First-principles data

Ge2As2Te5 (P-3m1, No. 164), +2.4% equibiaxial strain in (0001), other strain components zero / HSEsol / calculated Eg^dir 0.679 eV